Calculated properties

| Compound | System | Theory | Remark | Adsorption energy for molecular (undissociated) adsorption, negative if favourable [eV] |
|---|---|---|---|---|
| amorphous SiO₂ film surface with an areal OH density of 4.1/nm² | tetrakis(ethylmethylamido)hafnium adsorbed on a full inhibitor layer of bis(dimethylamino)dimethylsilane (bound by SiMe2(NMe2)2 + H* → SiC4H12N* + C2H7N; 2.1 per nm²), less one molecule per cell,, 1.45 nm² cell | r2SCAN+rVV10 | not checked against measurements; one patch of a glass that a learned potential made; the reference layer relaxed to a lower form; the slab has a lower form | -0.89 |
| bare Cu(111) | trimethylaluminium adsorbed on a full inhibitor layer of acetic acid (bound by AcOH → C2H3O2* + ½ H2; 6.7 per nm²), less one molecule per cell,, 1.48 nm² cell | optB88-vdW//r2SCAN+rVV10 | not checked against measurements; the inhibitors move aside, over an unknown barrier | -1.03 |
| clean TiN(100) | MoO2Br2 adsorbed on a full inhibitor layer of aniline (bound by aniline → C6H6N* + ½ H2; 4.5 per nm²), 1.78 nm² cell | rev-vdW-DF2//r2SCAN+rVV10 | not checked against measurements; it binds more strongly between the inhibitors; its electronic state is in doubt | -0.37 |
| clean Ru(0001) | (1-ethyl-1,4-cyclohexadiene)(ethylbenzene)ruthenium adsorbed on a full inhibitor layer of bis(dimethylamino)dimethylsilane (bound by SiMe2(NMe2)2 → SiC6H17N2* + ½ H2; 1.9 per nm²), less one molecule per cell,, 1.57 nm² cell | optB88-vdW//r2SCAN+rVV10 | not checked against measurements | -1.29 |
| clean W(110) | H2 adsorbed on a full inhibitor layer of butanal (bound by butanal → C4H7O* + ½ H2; 4.0 per nm²), 1.48 nm² cell | RPBE//r2SCAN+rVV10 | r2SCAN+rVV10 missed its lab check on layers' densities and losses | 0.12 |
| clean Mo(110) | tetrakis(dimethylamido)hafnium adsorbed on a full inhibitor layer of butanal (bound by butanal → C4H7O* + ½ H2; 5.9 per nm²), 1.54 nm² cell | optB88-vdW//r2SCAN+rVV10 | not checked against measurements | -0.77 |
| amorphous HfO2 with 6.7 OH per nm², carrying the product of O-H* + RuO4 → O-RuO3(OH)* | H2 adsorbed, 1.19 nm² cell | HSE06-D3(BJ)//r2SCAN+rVV10 | not checked against measurements; one patch of a glass that a learned potential made | -0.15 |
| amorphous Al2O3 with 7.2 OH per nm² | Mo(C6H6)2 adsorbed, 1.11 nm² cell | r2SCAN+rVV10 | not checked against measurements; a structure isn't fully relaxed; one patch of a glass that a learned potential made; the slab has a lower form | -0.92 |
| bare C54 TiSi₂(001) surface | HfCl4 adsorbed on a full inhibitor layer of pyridine (bound by pyridine → C5H4N* + H*; 3.8 per nm²), 1.57 nm² cell | r2SCAN+rVV10 | not checked against measurements; the slab has a lower form | -0.64 |
| amorphous InGaZnO₄ film surface with an areal OH density of 6.9/nm² | (dimethylamino)trimethylsilane adsorbed, 1.16 nm² cell | HSE06-D3(BJ)//r2SCAN+rVV10 | not checked against measurements; one patch of a glass that a learned potential made; the slab has a lower form | -1.07 |
| a-Si₃N₄ surface bearing 4.3 NH₂ groups and 4.3 NH groups per nm² | MoCl5 adsorbed on a full inhibitor layer of pivalic acid (bound by tBuCOOH + NH2* → C5H9O2* + NH3; 3.4 per nm²), less one molecule per cell,, 1.16 nm² cell | HSE06-D3(BJ)//r2SCAN+rVV10 | not checked against measurements; one patch of a glass that a learned potential made; the slab has a lower form | -1.20 |
| clean Pt(111) | Mo(C6H6)2 adsorbed, 1.07 nm² cell | RPBE//r2SCAN+rVV10 | not checked against measurements; crowded by its periodic images; its electronic state is in doubt; the adsorbed molecule has a nearly broken bond | 0.15 |
| amorphous TiO₂ film surface with an areal OH density of 4.1/nm² | bis(cyclopentadienyl)ruthenium adsorbed, 1.46 nm² cell | rev-vdW-DF2//r2SCAN+rVV10 | not checked against measurements; one patch of a glass that a learned potential made | -0.93 |
| OH-covered Cu₂O(100) (5.6 bridging OH per nm²), a model for native Cu oxide | tricarbonyl(trimethylenemethane)ruthenium adsorbed on a full inhibitor layer of aniline (bound by aniline + OH* → C6H6N* + H2O; 4.2 per nm²), less one molecule per cell,, 1.43 nm² cell | rev-vdW-DF2//r2SCAN+rVV10 | not checked against measurements | -0.48 |
| clean Co(0001) | MoCl5 adsorbed on a full inhibitor layer of 3-hexyne (bound by hexyne → C6H9* + ½ H2; 3.4 per nm²), 1.47 nm² cell | rev-vdW-DF2//r2SCAN+rVV10 | not checked against measurements; the adsorbed precursor is ionized, so this holds only at about one per cell | -1.36 |
| clean NiAl(110) | HfCl4 adsorbed, 0.92 nm² cell | optB88-vdW//r2SCAN+rVV10 | not checked against measurements | -1.43 |
| amorphous Ta₂O₅ film surface with an areal OH density of 4.7/nm² | MoO2Cl2 adsorbed on a full inhibitor layer of bis(dimethylamino)dimethylsilane (bound by SiMe2(NMe2)2 + H* → SiC4H12N* + C2H7N; 3.1 per nm²), less one molecule per cell,, 1.27 nm² cell | r2SCAN+rVV10 | not checked against measurements; a better pose may have been missed; one patch of a glass that a learned potential made; the slab has a lower form | -0.46 |